Calculated properties

[r2SCAN] Hf4CrN5 (R-3m), neutral N vacancy (site 1 of 3), 40-atom cell: mean radial displacement of the defect's first coordination shell (positive outward) = 0.015 angstrom, largest host-atom relaxation distance = 0.021 angstrom